Ga3LaCaOS6 [P21, #4] by r2SCAN (remark: signs depend on the cell's orientation) → piezoelectric strain coefficient (d14) 2.2 pC/N, piezoelectric strain coefficient (d16) -1.6 pC/N, piezoelectric strain coefficient (d21) -1.3 pC/N, piezoelectric strain coefficient (d22) -0.1 pC/N, piezoelectric strain coefficient (d23) -0.6 pC/N, piezoelectric strain coefficient (d25) 5.2 pC/N
Ge2As2Se5 [P-3m1, #164] by r2SCAN+rVV10 → percent change of axes for 1 percent of volume (a) 0.17, percent change of axes for 1 percent of volume (c) 0.66